Calculated properties

* gaseous Cr(CO)2, name: dicarbonylchromium: G0W0@ωB97X-D3(BJ)//ωB97X-D3(BJ) (remark: not checked against measurements; spin-contaminated) binding energy of occupied level 7 (counted from the highest, with levels of like energy grouped) 13.7 eV, binding energy of occupied level 8 (counted from the highest, with levels of like energy grouped) 13.7 eV, binding energy of occupied level 9 (counted from the highest, with levels of like energy grouped) 14.4 eV, binding energy of occupied level 10 (counted from the highest, with levels of like energy grouped) 15.5 eV, binding energy of occupied level 11 (counted from the highest, with levels of like energy grouped) 16.0 eV, binding energy of occupied level 12 (counted from the highest, with levels of like energy grouped) 16.7 eV
* LiF (100), ligand transfer F* + CH3COCl → Cl* + CH3COF, which hands Cl to a top Li atom (originally bonded to 5 F), surface area of 1.18 nm² per cell: RPBE//r²SCAN+rVV10 (remark: r2SCAN+rVV10 missed its lab check on barriers; a lower path may exist; the saddle may be that of another motion) activation barrier (from the adsorbed state) 1.05 eV, transition-state energy (relative to the separated reactants) 1.28 eV, reverse barrier (from the adsorbed products) 0.94 eV, overall barrier (largest rise from any state to a later one, desorption included) 1.28 eV
* amorphous phase of In-Ga-Zn-O with 4:1:1 cation stoichiometry, H atom (of a hydroxyl; nearest O at 0.967 and 2.47 Å; its O has In at 2.20 Å (which has 6 O), In at 2.21 Å (6 O), In at 2.38 Å (5 O)) at interstitial H (charge +1; as a hydroxyl; nearest metals In at 2.6 Å, In at 2.7 Å, In at 2.7 Å, In at 3.0 Å and In at 3.1 Å): HSE06 on r²SCAN geometries (remark: such values missed their lab check, which had only other elements; a learned potential made the glass) quadrupole coupling C_Q of ²H 0.301 MHz, field-gradient asymmetry η 0.03
* interstitial oxygen near the interface between amorphous Al2O3 and the underlying amorphous InGaZnO4, within amorphous InGaZnO4, 4.4 Å off interface 1, attached to 2 O in charge state q = +2, to 2 Ga and 1 Zn in charge state q = -2: HSE06 hybrid DFT (remark: one site in one model; the glass itself may hold the carrier; includes a wider rearrangement of the stack; the defect moves or rebonds away from this site; not converged with the cell's size; this method missed its lab check) transition level above valence band of amorphous InGaZnO4 (0/-2) 1.72 eV, transition level below conduction band of amorphous InGaZnO4 (0/-2) 0.90 eV, transition level above valence band of amorphous Al2O3 (0/-2) 1.31 eV, transition level below conduction band of amorphous Al2O3 (0/-2) 4.13 eV